Sr₂ZrSnO₆ [P4/mmm] by DFT-PBEsol → atomic volume 13.7 Å3/atom